Relaxed structures from a DFT study of Be on C's site next to interstitial H in C (Fd-3m)

They can include metastable forms and reference structures, such as a clean host or a free molecule. Learned potentials proposed many of the starting structures, and made any amorphous part.

A periodic cell (BeC215H, charge -1), relaxed in HSE06:
217
Lattice="0 0 10.6793 0 -10.6793 0 10.6793 0 0" pbc="T T T"
C 0.442 -10.235 0.445
C 4.006 -10.233 0.446
C 7.569 -10.235 0.448
C 2.225 -8.452 0.445
C 5.788 -8.452 0.448
C 9.345 -8.454 0.443
C 0.445 -6.675 0.443
C 4.005 -6.668 0.449
C 7.565 -6.674 0.445
C 2.225 -4.899 0.448
C 5.785 -4.893 0.445
C 9.344 -4.895 0.445
C 0.442 -3.118 0.448
C 4.004 -3.116 0.446
C 7.563 -3.115 0.445
C 2.224 -1.336 0.446
C 5.786 -1.335 0.446
C 9.338 -1.335 0.449
C 3.115 -9.342 1.333
C 6.677 -9.343 1.335
C 10.232 -9.343 1.332
C 1.334 -7.562 1.332
C 4.897 -7.561 1.335
C 8.455 -7.564 1.334
C 3.115 -5.783 1.335
C 6.675 -5.784 1.335
C 10.234 -5.785 1.334
C 1.333 -4.007 1.335
C 4.895 -4.005 1.334
C 8.454 -4.005 1.335
C 3.114 -2.226 1.334
C 6.675 -2.225 1.334
C 10.231 -2.227 1.335
C 1.333 -0.445 1.333
C 4.896 -0.444 1.334
C 8.452 -0.445 1.335
C 2.223 -10.232 2.219
C 5.787 -10.234 2.222
C 9.338 -10.235 2.218
C 0.441 -8.451 2.218
C 4.006 -8.45 2.22
C 7.565 -8.453 2.225
C 2.225 -6.668 2.218
C 5.785 -6.674 2.225
C 9.344 -6.674 2.224
C 0.444 -4.895 2.225
C 4.004 -4.897 2.221
C 7.564 -4.894 2.225
C 2.224 -3.118 2.222
C 5.785 -3.115 2.223
C 9.343 -3.116 2.225
C 0.441 -1.336 2.22
C 4.005 -1.335 2.222
C 7.566 -1.334 2.221
C 1.329 -9.338 3.101
C 4.896 -9.343 3.11
C 8.453 -9.344 3.114
C 3.113 -7.55 3.1
C 6.675 -7.564 3.115
C 10.233 -7.563 3.113
C 1.334 -5.783 3.114
C 4.896 -5.783 3.113
C 8.454 -5.784 3.114
C 3.116 -4.012 3.107
C 6.674 -4.005 3.114
C 10.234 -4.005 3.115
C 1.333 -2.227 3.11
C 4.896 -2.226 3.11
C 8.453 -2.226 3.113
C 3.113 -0.443 3.108
C 6.682 -0.446 3.107
C 10.22 -0.444 3.1
C 0.418 -10.234 3.976
C 4.006 -10.23 3.994
C 7.565 -10.234 4.003
C 5.785 -8.454 4.005
C 9.342 -8.452 4.003
C 2.224 -8.427 3.976
C 0.443 -6.672 4.003
C 4.005 -6.671 4.002
C 7.565 -6.674 4.005
C 2.224 -4.895 4.003
C 5.786 -4.895 4.004
C 9.344 -4.895 4.005
C 0.445 -3.115 4.005
C 4.001 -3.128 3.991
C 7.565 -3.116 4.004
C 2.22 -1.336 3.994
C 5.798 -1.331 3.991
C 9.341 -1.335 4.002
C 3.1 -9.301 4.849
C 1.291 -0.43 4.849
C 6.674 -9.345 4.896
C 10.229 -9.344 4.89
C 1.334 -7.559 4.89
C 4.894 -7.562 4.894
C 8.455 -7.564 4.894
C 3.115 -5.783 4.894
C 6.676 -5.785 4.894
C 10.234 -5.785 4.894
C 1.335 -4.004 4.896
C 4.896 -4.008 4.893
C 8.455 -4.006 4.894
C 3.128 -2.241 4.881
C 6.678 -2.227 4.893
C 10.232 -2.225 4.894
C 4.911 -0.458 4.881
C 8.453 -0.445 4.894
C 2.155 -10.164 5.669
C 4.067 -1.397 5.728
H 2.944 -0.274 5.684
C 5.784 -10.234 5.787
C 9.344 -10.235 5.784
C 0.445 -8.455 5.785
C 4.004 -8.451 5.783
C 7.566 -8.453 5.785
C 2.225 -6.674 5.784
C 5.787 -6.672 5.784
C 9.346 -6.676 5.784
C 0.443 -4.897 5.785
C 4.005 -4.894 5.785
C 7.569 -4.899 5.785
C 2.224 -3.114 5.787
C 5.797 -3.128 5.789
C 9.342 -3.117 5.784
C 0.441 -1.334 5.783
C 7.564 -1.335 5.785
C 1.344 -9.354 6.676
C 4.91 -9.327 6.69
C 8.455 -9.345 6.674
C 3.117 -7.565 6.674
C 6.684 -7.555 6.677
C 10.236 -7.566 6.673
C 1.335 -5.786 6.674
C 4.896 -5.784 6.675
C 8.457 -5.787 6.675
C 3.114 -4.004 6.675
C 6.682 -4.012 6.673
C 10.225 -4.014 6.677
C 1.318 -2.24 6.69
C 4.907 -2.237 6.665
C 8.454 -2.226 6.675
C 6.674 -0.444 6.675
C 10.234 -0.447 6.674
Be 3.188 -0.519 6.856
C 0.45 -10.247 7.568
C 7.566 -10.234 7.565
C 4.084 -10.148 7.645
C 2.237 -8.46 7.568
C 9.347 -8.456 7.564
C 5.801 -8.436 7.56
C 0.447 -6.677 7.564
C 4.007 -6.673 7.565
C 7.57 -6.671 7.564
C 2.224 -4.896 7.565
C 5.786 -4.895 7.565
C 9.341 -4.9 7.564
C 0.427 -3.132 7.56
C 4.001 -3.115 7.567
C 7.565 -3.116 7.565
C 2.139 -1.414 7.645
C 5.785 -1.331 7.567
C 9.343 -1.337 7.565
C 3.139 -9.326 8.479
C 6.68 -9.341 8.457
C 10.238 -9.348 8.453
C 1.339 -7.569 8.453
C 4.899 -7.558 8.458
C 8.458 -7.564 8.454
C 3.115 -5.785 8.455
C 6.677 -5.783 8.455
C 10.234 -5.788 8.454
C 1.331 -4.011 8.457
C 4.893 -4.004 8.454
C 8.453 -4.007 8.455
C 3.093 -2.244 8.476
C 6.674 -2.223 8.454
C 10.228 -2.229 8.458
C 1.316 -0.469 8.479
C 4.914 -0.423 8.476
C 8.455 -0.445 8.455
C 2.227 -10.237 9.347
C 9.344 -10.236 9.345
C 0.448 -8.457 9.343
C 7.568 -8.453 9.344
C 2.226 -6.674 9.345
C 5.787 -6.671 9.346
C 9.346 -6.676 9.344
C 0.444 -4.898 9.344
C 4.005 -4.896 9.346
C 7.564 -4.894 9.344
C 5.783 -3.113 9.344
C 9.341 -3.117 9.346
C 4.003 -1.333 9.346
C 7.566 -1.335 9.346
C 5.803 -10.236 9.363
C 4.004 -8.435 9.365
C 2.226 -3.134 9.363
C 0.426 -1.335 9.365
C 1.337 -9.347 10.234
C 4.9 -9.34 10.242
C 8.456 -9.344 10.234
C 3.119 -7.554 10.244
C 6.676 -7.563 10.234
C 10.236 -7.566 10.232
C 1.334 -5.786 10.234
C 4.896 -5.783 10.235
C 8.455 -5.785 10.234
C 3.112 -4.015 10.244
C 6.674 -4.004 10.234
C 10.233 -4.007 10.234
C 1.33 -2.23 10.242
C 4.893 -2.223 10.234
C 8.453 -2.226 10.235
C 3.115 -0.445 10.235
C 6.684 -0.442 10.244
C 10.224 -0.449 10.244

A periodic cell (BeC215H, net moment 1 μB), relaxed in HSE06:
217
Lattice="0 0 10.6793 0 -10.6793 0 10.6793 0 0" pbc="T T T"
C 0.444 -10.236 0.447
C 7.571 -10.243 0.438
C 2.217 -8.453 0.444
C 9.345 -8.456 0.444
C 0.44 -6.671 0.445
C 3.995 -6.66 0.441
C 7.576 -6.663 0.446
C 2.219 -4.89 0.445
C 5.784 -4.892 0.444
C 9.344 -4.893 0.445
C 0.439 -3.119 0.446
C 4.003 -3.116 0.446
C 7.566 -3.117 0.444
C 2.208 -1.354 0.449
C 5.783 -1.339 0.443
C 9.347 -1.339 0.444
C 5.878 -8.377 0.538
C 3.921 -10.31 0.551
C 6.68 -9.355 1.34
C 10.233 -9.345 1.336
C 1.331 -7.563 1.335
C 4.889 -7.564 1.341
C 8.456 -7.566 1.334
C 3.111 -5.779 1.337
C 6.673 -5.783 1.333
C 10.232 -5.784 1.335
C 1.331 -4.005 1.337
C 4.894 -4.005 1.335
C 8.454 -4.006 1.334
C 3.111 -2.233 1.341
C 6.673 -2.226 1.333
C 10.233 -2.227 1.336
C 1.328 -0.449 1.341
C 8.456 -0.448 1.334
C 3.09 -9.359 1.358
C 4.874 -0.472 1.361
C 2.203 -10.232 2.246
C 5.778 -10.243 2.231
C 9.346 -10.237 2.226
C 0.442 -8.455 2.227
C 3.998 -8.461 2.23
C 7.578 -8.455 2.238
C 2.223 -6.675 2.225
C 5.786 -6.663 2.236
C 9.345 -6.674 2.226
C 0.443 -4.896 2.225
C 4.003 -4.893 2.226
C 7.565 -4.894 2.225
C 2.222 -3.118 2.228
C 5.784 -3.117 2.226
C 9.343 -3.116 2.225
C 4.004 -1.357 2.248
C 0.441 -1.337 2.228
C 7.563 -1.336 2.223
C 1.323 -9.347 3.126
C 4.893 -9.347 3.116
C 8.46 -9.348 3.12
C 3.113 -7.565 3.116
C 6.674 -7.566 3.116
C 10.233 -7.565 3.115
C 1.333 -5.785 3.115
C 4.892 -5.781 3.118
C 8.453 -5.786 3.113
C 3.112 -4.006 3.117
C 6.674 -4.006 3.114
C 10.233 -4.005 3.115
C 1.333 -2.226 3.117
C 4.892 -2.236 3.126
C 8.454 -2.226 3.114
C 3.11 -0.449 3.123
C 6.674 -0.448 3.116
C 10.233 -0.447 3.117
C 0.441 -10.234 4.011
C 4.003 -10.237 4.008
C 7.566 -10.237 4.005
C 2.221 -8.455 4.007
C 5.784 -8.456 4.005
C 9.348 -8.455 4.007
C 0.444 -6.675 4.004
C 4.003 -6.674 4.005
C 7.566 -6.674 4.005
C 2.223 -4.895 4.004
C 5.785 -4.893 4.004
C 9.344 -4.895 4.004
C 0.444 -3.115 4.005
C 4.004 -3.119 4.009
C 7.565 -3.116 4.003
C 2.223 -1.336 4.01
C 5.785 -1.339 4.007
C 9.344 -1.336 4.004
C 3.114 -9.344 4.896
C 6.676 -9.345 4.893
C 10.237 -9.346 4.897
C 1.334 -7.564 4.895
C 4.894 -7.564 4.893
C 8.455 -7.565 4.893
C 3.113 -5.783 4.893
C 6.675 -5.784 4.891
C 10.233 -5.785 4.893
C 1.334 -4.004 4.894
C 4.894 -4.005 4.891
C 8.455 -4.005 4.893
C 3.114 -2.225 4.897
C 6.676 -2.227 4.893
C 10.235 -2.225 4.895
C 1.335 -0.445 4.899
C 4.895 -0.446 4.895
C 8.457 -0.447 4.893
C 2.227 -10.234 5.788
C 5.787 -10.236 5.783
C 9.351 -10.234 5.78
C 0.447 -8.453 5.786
C 4.005 -8.454 5.783
C 7.567 -8.455 5.781
C 2.221 -6.672 5.781
C 5.785 -6.671 5.779
C 9.344 -6.675 5.783
C 0.444 -4.894 5.783
C 4.004 -4.887 5.776
C 7.565 -4.896 5.782
C 2.224 -3.112 5.785
C 5.786 -3.119 5.778
C 9.345 -3.115 5.783
C 0.447 -1.335 5.786
C 4.007 -1.336 5.785
C 7.568 -1.337 5.781
C 1.338 -9.344 6.677
C 4.897 -9.344 6.673
C 8.466 -9.347 6.663
C 3.114 -7.558 6.668
C 6.675 -7.563 6.67
C 10.235 -7.564 6.673
C 1.333 -5.782 6.672
C 4.893 -5.768 6.657
C 8.455 -5.785 6.672
C 3.113 -4 6.671
C 6.677 -4.005 6.67
C 10.235 -4.004 6.673
C 1.336 -2.223 6.675
C 4.898 -2.234 6.665
C 8.457 -2.226 6.672
C 3.119 -0.444 6.678
C 6.681 -0.449 6.667
C 10.239 -0.445 6.674
C 7.586 -10.232 7.542
C 4.001 -6.64 7.532
C 5.789 -1.354 7.547
C 0.449 -10.234 7.566
C 4.02 -10.238 7.569
C 5.784 -8.453 7.557
C 9.348 -8.455 7.561
C 2.227 -8.45 7.566
C 0.442 -6.672 7.561
C 7.565 -6.675 7.562
C 2.22 -4.886 7.56
C 5.785 -4.89 7.559
C 9.345 -4.895 7.562
C 0.445 -3.112 7.563
C 4.005 -3.114 7.562
C 7.568 -3.118 7.561
C 2.228 -1.333 7.568
C 9.35 -1.336 7.562
C 6.698 -9.359 8.429
C 4.88 -7.51 8.401
C 3.107 -5.768 8.446
C 6.681 -2.233 8.45
C 4.916 -0.468 8.437
C 8.463 -0.449 8.449
C 3.126 -9.351 8.465
C 10.236 -9.344 8.454
C 1.328 -7.558 8.453
C 8.456 -7.565 8.452
C 6.677 -5.779 8.45
C 10.233 -5.783 8.452
C 1.332 -4 8.453
C 4.895 -4.002 8.451
C 8.457 -4.006 8.452
C 3.117 -2.224 8.456
C 10.237 -2.225 8.453
C 1.339 -0.444 8.458
C 5.891 -10.31 9.26
C 9.348 -10.237 9.342
C 0.444 -8.454 9.344
C 7.57 -8.461 9.337
C 3.928 -8.309 9.268
C 5.782 -6.66 9.334
C 9.345 -6.674 9.342
C 2.193 -6.64 9.341
C 0.437 -4.887 9.344
C 4.001 -4.887 9.34
C 7.566 -4.893 9.342
C 2.222 -3.114 9.345
C 5.786 -3.116 9.342
C 9.349 -3.119 9.344
C 7.588 -1.357 9.344
C 0.446 -1.336 9.346
C 4.009 -1.337 9.348
C 2.23 -10.238 9.359
H 4.7 -8.357 10.039
Be 4.9 -9.572 10.24
C 1.333 -9.344 10.237
C 8.456 -9.347 10.232
C 6.681 -7.564 10.228
C 10.233 -7.564 10.234
C 3.062 -7.51 10.219
C 1.318 -5.768 10.233
C 4.892 -5.776 10.231
C 8.458 -5.781 10.231
C 3.112 -4.002 10.234
C 6.676 -4.005 10.233
C 10.231 -4.005 10.233
C 1.326 -2.234 10.237
C 4.896 -2.227 10.235
C 8.466 -2.236 10.231
C 6.702 -0.472 10.213
C 10.235 -0.446 10.235
C 3.098 -0.468 10.255

A periodic cell (BeC215H, charge -1), relaxed in HSE06:
217
Lattice="0 0 10.6793 0 -10.6793 0 10.6793 0 0" pbc="T T T"
C 0.444 -10.236 0.445
C 7.565 -10.237 0.439
C 2.221 -8.454 0.442
C 9.344 -8.455 0.444
C 0.441 -6.672 0.444
C 4 -6.664 0.444
C 7.578 -6.661 0.44
C 2.221 -4.891 0.444
C 5.785 -4.893 0.444
C 9.346 -4.892 0.443
C 0.439 -3.12 0.444
C 4.003 -3.116 0.445
C 7.566 -3.116 0.443
C 2.206 -1.356 0.443
C 5.783 -1.337 0.442
C 9.346 -1.337 0.443
C 3.919 -10.316 0.523
C 5.847 -8.398 0.506
C 3.097 -9.361 1.349
C 6.687 -9.336 1.346
C 10.233 -9.345 1.334
C 1.333 -7.564 1.333
C 4.908 -7.552 1.35
C 8.458 -7.563 1.335
C 3.113 -5.781 1.335
C 6.676 -5.781 1.335
C 10.233 -5.784 1.335
C 1.332 -4.005 1.335
C 4.894 -4.005 1.334
C 8.454 -4.005 1.334
C 3.11 -2.233 1.338
C 6.673 -2.225 1.331
C 10.233 -2.226 1.335
C 1.328 -0.449 1.338
C 8.454 -0.445 1.331
C 4.873 -0.467 1.353
C 2.207 -10.231 2.24
C 5.781 -10.237 2.223
C 9.345 -10.235 2.225
C 0.443 -8.455 2.226
C 4.004 -8.457 2.222
C 7.577 -8.459 2.236
C 2.225 -6.675 2.223
C 5.781 -6.661 2.236
C 9.345 -6.674 2.224
C 0.444 -4.896 2.224
C 4.004 -4.893 2.226
C 7.565 -4.893 2.224
C 2.222 -3.118 2.226
C 5.784 -3.116 2.225
C 9.343 -3.115 2.224
C 4.006 -1.355 2.242
C 0.442 -1.337 2.226
C 7.563 -1.335 2.222
C 1.325 -9.347 3.123
C 4.894 -9.346 3.112
C 8.462 -9.344 3.121
C 3.115 -7.567 3.113
C 6.676 -7.563 3.116
C 10.234 -7.564 3.114
C 1.334 -5.786 3.113
C 4.896 -5.778 3.12
C 8.454 -5.785 3.113
C 3.113 -4.006 3.116
C 6.675 -4.005 3.113
C 10.234 -4.005 3.114
C 1.334 -2.225 3.115
C 4.892 -2.235 3.123
C 8.454 -2.225 3.112
C 3.111 -0.448 3.119
C 6.673 -0.445 3.112
C 10.233 -0.446 3.115
C 0.442 -10.234 4.009
C 4.004 -10.235 4.004
C 7.566 -10.235 4.004
C 2.223 -8.455 4.005
C 5.785 -8.455 4.003
C 9.349 -8.455 4.008
C 0.445 -6.675 4.003
C 4.004 -6.674 4.003
C 7.566 -6.674 4.004
C 2.224 -4.896 4.003
C 5.784 -4.892 4.005
C 9.344 -4.895 4.003
C 0.444 -3.115 4.004
C 4.005 -3.119 4.008
C 7.565 -3.115 4.002
C 2.223 -1.335 4.007
C 5.785 -1.337 4.004
C 9.344 -1.336 4.003
C 3.115 -9.345 4.894
C 6.675 -9.345 4.892
C 10.237 -9.345 4.896
C 1.334 -7.564 4.893
C 4.895 -7.564 4.892
C 8.456 -7.564 4.893
C 3.114 -5.784 4.892
C 6.676 -5.784 4.892
C 10.234 -5.785 4.893
C 1.334 -4.004 4.893
C 4.895 -4.005 4.891
C 8.455 -4.005 4.892
C 3.114 -2.225 4.895
C 6.676 -2.226 4.891
C 10.235 -2.225 4.893
C 1.335 -0.445 4.896
C 4.895 -0.446 4.893
C 8.456 -0.446 4.892
C 2.227 -10.235 5.786
C 5.786 -10.236 5.782
C 9.35 -10.234 5.78
C 0.446 -8.455 5.784
C 4.005 -8.454 5.782
C 7.567 -8.455 5.781
C 2.223 -6.674 5.781
C 5.785 -6.672 5.779
C 9.345 -6.675 5.783
C 0.444 -4.894 5.782
C 4.005 -4.888 5.776
C 7.565 -4.896 5.782
C 2.224 -3.113 5.783
C 5.785 -3.12 5.777
C 9.345 -3.115 5.782
C 0.446 -1.335 5.784
C 4.006 -1.336 5.783
C 7.567 -1.337 5.78
C 1.336 -9.344 6.674
C 4.896 -9.345 6.673
C 8.464 -9.347 6.663
C 3.114 -7.56 6.668
C 6.674 -7.564 6.671
C 10.235 -7.564 6.672
C 1.334 -5.783 6.672
C 4.893 -5.77 6.659
C 8.455 -5.786 6.672
C 3.114 -4.002 6.67
C 6.677 -4.005 6.67
C 10.235 -4.004 6.672
C 1.336 -2.223 6.674
C 4.899 -2.235 6.662
C 8.456 -2.225 6.672
C 3.119 -0.444 6.677
C 6.679 -0.449 6.667
C 10.238 -0.445 6.673
C 7.581 -10.231 7.545
C 4.004 -6.646 7.536
C 5.784 -1.356 7.544
C 0.448 -10.235 7.565
C 4.017 -10.239 7.568
C 2.225 -8.455 7.563
C 5.783 -8.454 7.559
C 9.346 -8.455 7.561
C 0.443 -6.674 7.561
C 7.565 -6.675 7.563
C 2.221 -4.889 7.559
C 5.786 -4.891 7.559
C 9.345 -4.896 7.562
C 0.445 -3.113 7.563
C 4.005 -3.115 7.56
C 7.567 -3.118 7.56
C 2.228 -1.334 7.566
C 9.348 -1.336 7.562
C 6.69 -9.361 8.435
C 4.88 -7.519 8.409
C 3.108 -5.772 8.447
C 6.68 -2.233 8.448
C 4.919 -0.47 8.434
C 8.46 -0.448 8.449
C 3.124 -9.346 8.462
C 10.235 -9.345 8.453
C 1.33 -7.56 8.452
C 8.454 -7.567 8.453
C 6.676 -5.781 8.451
C 10.233 -5.784 8.452
C 1.332 -4.002 8.452
C 4.895 -4.003 8.451
C 8.457 -4.006 8.451
C 3.117 -2.225 8.455
C 10.236 -2.225 8.452
C 1.339 -0.444 8.457
C 5.864 -10.316 9.257
C 9.345 -10.235 9.342
C 0.444 -8.454 9.343
C 7.563 -8.457 9.342
C 3.935 -8.34 9.273
C 5.786 -6.664 9.338
C 9.345 -6.674 9.342
C 2.198 -6.646 9.342
C 0.438 -4.888 9.343
C 4.002 -4.89 9.341
C 7.567 -4.893 9.342
C 2.222 -3.115 9.343
C 5.786 -3.116 9.342
C 9.349 -3.119 9.343
C 7.583 -1.355 9.344
C 0.445 -1.336 9.344
C 4.007 -1.338 9.345
C 2.23 -10.239 9.355
H 4.724 -8.354 10.062
C 1.335 -9.345 10.235
C 8.453 -9.346 10.232
C 6.691 -7.552 10.246
C 10.233 -7.564 10.233
C 3.071 -7.519 10.218
C 1.321 -5.77 10.231
C 4.893 -5.779 10.231
C 8.461 -5.778 10.234
C 3.113 -4.003 10.233
C 6.675 -4.005 10.232
C 10.232 -4.005 10.233
C 1.324 -2.235 10.237
C 4.895 -2.226 10.233
C 8.464 -2.235 10.23
C 6.694 -0.467 10.211
C 10.234 -0.446 10.233
Be 4.968 -9.527 10.306
C 3.096 -0.47 10.257
